Simulation summary

At the r²SCAN level, CaCd₃O₄ [Imm2] shows a net moment of 0.00 μB/atom.
According to r²SCAN, ScNi2Si3 [I4/mmm] (remark: the magnetic order is undecided) has a net moment of 0.06 μB/atom.
At the r²SCAN level, Sr₂In₂O₅ [Pbcm] shows a net moment of 0.00 μB/atom.
At the optB86b-vdW level, Y₃C [Immm] shows a net moment of 0.00 μB/atom.
According to HSE06, BaAu₂SiSe₄ [I222] has a net moment of 0.00 μB/atom.
According to r²SCAN, ErCr₄Al₈ [I4/mmm] (remark: 4f moments left out) has a net moment of 0.00 μB/atom.
According to r2SCAN+rVV10, BaS₃ [P-42₁m] has a net moment of 0.00 μB/atom.
At the r²SCAN level, 1T-SiS₂ [P-3m1] shows a net moment of 0.00 μB/atom.
At the r²SCAN level, K₃DyNb₂O₈ [P-3m1] (remark: 4f moments left out) shows a net moment of 0.00 μB/atom.
According to rev-vdW-DF2, ZrSnSe₄ [P-3m1] has a net moment of 0.00 μB/atom.
According to r²SCAN, Y₄SiSe₃ [I4/mmm] has a net moment of 0.00 μB/atom.
According to r²SCAN, Sc₇Al₃ [Immm] (remark: the magnetic order is undecided) has a net moment of 0.30 μB/atom.
According to r²SCAN, Ba₃Lu₂O₆ [I4/mmm] has a net moment of 0.00 μB/atom.
At the r²SCAN level, Zn₂SeS [R3m] shows a net moment of 0.00 μB/atom.
According to r²SCAN, CaPt [Cmcm] has a net moment of 0.00 μB/atom.
At the r2SCAN+rVV10 level, Sc₅In₂Bi₂ [Cmce] (remark: the magnetic order is undecided) shows a net moment of 0.09 μB/atom.